Calculated properties

## atomic O adsorbed on Ir(111) precovered with 6.8 CN per nm², 1.03 nm² cell
rev-vdW-DF2 results
remark: this method missed its lab check on clean surfaces; the layer rearranges into a higher form than its reference, and a lower one may exist; the search may have missed a lower arrangement of the layer
formation energy referenced to gas-phase H2O and H2: 1.14 eV
ΔE_ads relative to the clean surface (positive = weaker adsorption): 0.70 eV

## CH3CHOH on Rh(111) with 2.5 Me-amd nm⁻² preadsorbed, 1.57 nm² cell, Me-amd: N,N'-dimethylacetamidinate
optB88-vdW//rev-vdW-DF2 results
remark: the same calculation in rev-vdW-DF2 missed its lab check on clean surfaces
formation energy referenced to gas-phase CH4, H2O and H2: 1.22 eV

## interstitial O near the interface of SiO2 on 4H-SiC(11-20), 0.8 Å into the amorphous SiO2 from interface 1, bonded to 2 Si at charge +1, bonded to 2 Si at charge -2, Fermi level at the VBM of 4H-SiC, against O2 molecules
HISS results
remark: one site in one model; its rebonding leaves an atom further out short of a bond; the defect moves or rebonds away from this site; not converged with the cell's size; its depth differs with its charge; not checked against measurements
defect formation energy E_f for q = -2: 3.48 eV

## HCOO adsorbed on Ru(0001) precovered with 1.3 hfac per nm², 1.59 nm² cell, hfac: hexafluoroacetylacetonate
r²SCAN+rVV10//rev-vdW-DF2 results
remark: the same calculation in rev-vdW-DF2 missed its lab check on clean surfaces
formation energy referenced to gas-phase H2O, CH4 and H2: 0.56 eV

## Al(dmap)(CH3) adsorbed on Al/Ni-terminated NiAl(110) precovered with 3.2 Al(CH3) per nm², 0.94 nm² cell, dmap: 1-dimethylamino-2-propoxide
RPBE//rev-vdW-DF2 results
remark: the same calculation in rev-vdW-DF2 missed its lab check on clean surfaces
formation energy relative to Al(s), CH4(g), H2O(g), NH3(g) and H2(g): 5.49 eV
ΔE_ads relative to the clean surface (positive = weaker adsorption): 0.85 eV